DFT results

| compound | case | functional | new Mg-Br bond length in the product [Å] |
|---|---|---|---|
| clean (100) facet of MgO | etch step *Mg + *OH + HBr(g) → *Mg-Br + H2O(g) (HBr turning OH into H2O; once the site has reacted with 1 HBr), 1.41 nm² cell | r²SCAN+rVV10 | 2.67 |